compound & space group & system & method & remark & result \\
\hline
InGaZnO4 in a low-density amorphous state at 5.53 g/cm³ & - & Ga atom (bonded to 4 O at 1.77 to 1.89 Å), quenched structure 3, no defects & LAK on r2SCAN geometries & such values missed their lab check; a learned potential made the glass & C_Q(⁷¹Ga) -22.4 MHz \\
tetragonal Al3Ti & I4/mmm & D0_22 phase at stoichiometry & RPBE + transition-state theory with r2SCAN vibrations & the same calculation in r2SCAN missed its lab check on diffusion in compounds; a lower path may exist & diffusion activation energy Q of Al in the c direction at 300 °C (net atomic transport, not tracer) 3.26 eV; base-10 logarithm of the net-transport diffusion coefficient of aluminum along [001], as distinct from its tracer value, in cm²/s at 100 °C -44.3; base-10 logarithm of the net-transport diffusion coefficient of aluminum along [001], as distinct from its tracer value, in cm²/s at 300 °C -29.0; base-10 logarithm of the net-transport diffusion coefficient of aluminum along [001], as distinct from its tracer value, in cm²/s at 400 °C -24.7 \\
amorphous HfO2 with 6.7 OH/nm² & - & reaction [C2H5S]* + HfCp(NMe2)3 → NMe2* + [C2H5S]Hf(C5H5)(NMe2)2 (HfCp(NMe2)3 = (cyclopentadienyl)tris(dimethylamido)hafnium) at a full inhibitor layer of ethanethiol (bound by EtSH + OH* → C2H5S* + H2O; 3.3 per nm²), 1.19 nm² supercell, gas pressure 10 Pa & transition-state theory on rev-vdW-DF2//r2SCAN+rVV10 & not checked against measurements; an unconfirmed saddle; one patch of a glass that a learned potential made; the separated products may be too high; with estimated vibrations & log10(r_net / s⁻¹) per site at 150 °C, competing reactions neglected -12.6; log10(r_net / s⁻¹) per site at 250 °C, competing reactions neglected -11.0; log10(r_net / s⁻¹) per site at 350 °C, competing reactions neglected -10.0 \\
IrSi & Pnma & C trapped at a vacancy of Si & r2SCAN+rVV10 on rescaled r2SCAN geometries & not checked against measurements & log₁₀(N_vac/N_host) for a trapped C fraction of 0.5 at T = 100 °C -27.7; log₁₀(N_vac/N_host) for a trapped C fraction of 0.5 at T = 400 °C -15.7; log₁₀(N_vac/N_host) for a trapped C fraction of 0.5 at T = 800 °C -10.1 \\
gaseous RuMe2 & - & name: dimethylruthenium & ωB97M-V//ωB97X-D3(BJ) & a ground state's spin is unsure & negative-ion energy change on relaxing from the neutral's geometry -0.33 eV \\
perovskite-type BaZrO3 & - & (111) epilayer with -2% biaxial strain, sp. gr. P-1 & r2SCAN+rVV10 & not checked against measurements; its symmetry isn't settled & E(strained) − E(stress-free) 58.0 meV per formula unit; mean of the two in-plane principal stresses (tension taken as positive) -6.4 GPa \\
cubic Sc2O3 & Ia-3 & interstitial F atom (F_i) & DD-RSH-CAM & a lower state may be missing; this method missed its lab check & lowest value of q among the stable charge states -1 e \\
CaF2 & Fm-3m & interstitial Li & r2SCAN meta-GGA & this charge state isn't settled; may be far off, from a poor partition & lithium Bader net charge at a total defect charge of +1 0.92 e \\